Simulation summary

When Mg2FeRu3Os2Si8 (P-1) is calculated with r2SCAN+rVV10, the D_calc is 7.65 g/cm³, the energy relative to competing phases is 25 meV atom⁻¹ and the crystal binding energy relative to isolated atoms is 5.75 eV per atom. When LiLa3Mg2Ag3As6 (P31m) is calculated with r2SCAN, the D_calc is 5.84 g/cm³, the energy relative to competing phases is 23 meV atom⁻¹, the crystal binding energy relative to isolated atoms is 3.83 eV per atom and the density of states at the Fermi energy is 0.29 per eV per atom. We ran rev-vdW-DF2 on MgAl2Se4 (R-3m) and found that its D_calc is 3.85 g/cm³ and its energy relative to competing phases is 26 meV atom⁻¹. We ran r2SCAN+rVV10 on Sr9In2As6Te3 (Aem2) and found that its D_calc is 4.75 g/cm³, its energy relative to competing phases is 42 meV atom⁻¹ and its crystal binding energy relative to isolated atoms is 3.85 eV per atom. When Ni7RhAs7Se8S (P1) is calculated with r2SCAN, the D_calc is 7.01 g/cm³, the energy relative to competing phases is 29 meV atom⁻¹, the crystal binding energy relative to isolated atoms is 3.73 eV per atom and the density of states at the Fermi energy is 0.42 per eV per atom. When Sn4TeSe3 (P2_13) is calculated with r2SCAN+rVV10, the D_calc is 5.96 g/cm³, the energy relative to competing phases is 34 meV atom⁻¹ and the crystal binding energy relative to isolated atoms is 3.45 eV per atom. We ran r2SCAN+rVV10 on K3Y3AgMg3CdAlSe5S7 (P1) and found that its D_calc is 3.60 g/cm³, its energy relative to competing phases is 45 meV atom⁻¹ and its crystal binding energy relative to isolated atoms is 4.34 eV per atom. When SC16 GaAs is calculated with r2SCAN, the D_calc is 5.70 g/cm³, the energy relative to competing phases is 164 meV atom⁻¹, the crystal binding energy relative to isolated atoms is 3.14 eV per atom and the density of states at the Fermi energy is 0.00 per eV per atom. In the lab, GaAs (F-43m) shows a cohesive energy of 3.26 eV per atom (bulk 3D crystal). In the lab, GaAs (cubic, F-43m) shows a density of 5.31 g/cm³ (298 K). We ran r2SCAN+rVV10 on Ba2SrGe2Si2Se (Ima2) and found that its D_calc is 4.56 g/cm³, its energy relative to competing phases is 17 meV atom⁻¹ and its crystal binding energy relative to isolated atoms is 4.35 eV per atom. When ScInAl2O6 (R3) is calculated with r2SCAN, the D_calc is 5.16 g/cm³, the energy relative to competing phases is 61 meV atom⁻¹ and the crystal binding energy relative to isolated atoms is 6.09 eV per atom. When VW6MnZn8Al16 (Pm) is calculated with r2SCAN+rVV10, the D_calc is 7.79 g/cm³, the energy relative to competing phases is 21 meV atom⁻¹, the crystal binding energy relative to isolated atoms is 4.28 eV per atom and the density of states at the Fermi energy is 0.15 per eV per atom. When LuCuO2 (R-3m) is calculated with optB86b-vdW, the D_calc is 7.69 g/cm³ and the energy relative to competing phases is 21 meV atom⁻¹. When Ca17CuMo5ReO36 (P1) is calculated with r2SCAN, the D_calc is 4.00 g/cm³, the energy relative to competing phases is 20 meV atom⁻¹ and the crystal binding energy relative to isolated atoms is 5.76 eV per atom. We ran r2SCAN on Mo4PdInN2 (P2/m) and found that its D_calc is 9.84 g/cm³, its energy relative to competing phases is 108 meV atom⁻¹, its crystal binding energy relative to isolated atoms is 5.13 eV per atom and its density of states at the Fermi energy is 0.52 per eV per atom. When Ca2Co3O8 (P2/c) is calculated with r2SCAN+U, the D_calc is 4.42 g/cm³ and the energy relative to competing phases is 82 meV atom⁻¹. When Cr4AlB5 (Cmcm) is calculated with r2SCAN, the D_calc is 5.53 g/cm³, the energy relative to competing phases is 30 meV atom⁻¹, the crystal binding energy relative to isolated atoms is 5.21 eV per atom and the density of states at the Fermi energy is 0.41 per eV per atom. We ran r2SCAN+rVV10 on MgZnAs2 (P2_12_12_1) and found that its D_calc is 4.84 g/cm³, its energy relative to competing phases is 78 meV atom⁻¹ and its crystal binding energy relative to isolated atoms is 2.78 eV per atom. We ran r2SCAN+rVV10 on TlHo2(AsO4)3 (C2/c) and found that its D_calc is 7.68 g/cm³ and its energy relative to competing phases is 1 meV atom⁻¹. We ran r2SCAN on RbYO2 (P63/mmc) and found that its D_calc is 5.03 g/cm³ and its crystal binding energy relative to isolated atoms is 5.59 eV per atom. When Hf2TaSi2 (P4/mbm) is calculated with PBEsol, the D_calc is 11.74 g/cm³, the energy relative to competing phases is -25 meV atom⁻¹ and the density of states at the Fermi energy is 0.35 per eV per atom. We ran r2SCAN+rVV10 on NH4TlGe2Cl6 (Pc) and found that its D_calc is 3.30 g/cm³, its energy relative to competing phases is 9 meV atom⁻¹ and its crystal binding energy relative to isolated atoms is 3.22 eV per atom. When Sr2MnGe3(PO4)6 (P-1) is calculated with r2SCANh, the D_calc is 3.92 g/cm³ and the energy relative to competing phases is 27 meV atom⁻¹. When ReI3 (P21/m) is calculated with r2SCAN+rVV10, the D_calc is 6.42 g/cm³, the energy relative to competing phases is -50 meV atom⁻¹ and the crystal binding energy relative to isolated atoms is 3.16 eV per atom. Experimentally, ReI3 (phase not stated) has a density of 6.37 g/cm³. When InS (Pbca) is calculated with r2SCAN, the D_calc is 4.66 g/cm³, the energy relative to competing phases is 8 meV atom⁻¹ and the crystal binding energy relative to isolated atoms is 3.36 eV per atom. When InS (Pnnm) is measured, the density is 5.18 g/cm³. We ran B3LYP on PbCu16Si7O24 (Pm) and found that its D_calc is 4.53 g/cm³ and its energy relative to competing phases is 155 meV atom⁻¹. We ran r2SCAN on CoGe (Pnma) and found that its D_calc is 8.37 g/cm³, its energy relative to competing phases is -83 meV atom⁻¹ and its crystal binding energy relative to isolated atoms is 4.41 eV per atom. As measured, CoGe (Ni3Sn4 type, C2/m) has a density of 8.24 g/cm³ (pycnometric). When PdBi2 (I4/mmm) is calculated with r2SCAN, the D_calc is 11.50 g/cm³, the energy relative to competing phases is 63 meV atom⁻¹, the crystal binding energy relative to isolated atoms is 3.04 eV per atom and the density of states at the Fermi energy is 0.43 per eV per atom. Experimentally, PdBi2 (I4/mmm) has a density of 11.87 g/cm³ (β, X-ray density). We ran r2SCAN on Bi8Ge3O18 (P1) and found that its D_calc is 7.80 g/cm³, its energy relative to competing phases is 94 meV atom⁻¹ and its crystal binding energy relative to isolated atoms is 4.20 eV per atom. When Co2BeSi (Fm-3m) is calculated with r2SCAN, the D_calc is 6.85 g/cm³, the energy relative to competing phases is -53 meV atom⁻¹, the crystal binding energy relative to isolated atoms is 4.96 eV per atom and the density of states at the Fermi energy is 0.28 per eV per atom. When Sc3Hf2Pt2Cu3Sn5 (C2) is calculated with r2SCAN, the D_calc is 9.02 g/cm³, the energy relative to competing phases is 30 meV atom⁻¹ and the crystal binding energy relative to isolated atoms is 5.05 eV per atom. When ZnBe4S5 (P2_1) is calculated with r2SCAN, the D_calc is 2.82 g/cm³, the energy relative to competing phases is 14 meV atom⁻¹ and the crystal binding energy relative to isolated atoms is 4.29 eV per atom. We ran r2SCAN on Al (P6_3/mmc) and found that its D_calc is 2.81 g/cm³, its energy relative to competing phases is 5 meV atom⁻¹, its crystal binding energy relative to isolated atoms is 3.59 eV per atom and its density of states at the Fermi energy is 0.34 per eV per atom. Measurements on Al (fcc, Fm-3m) find a cohesive energy of 326 kJ/mol (heat of atomization). Measurements on Al (phase not stated) find a density of 2720 kg/m³ (150 K).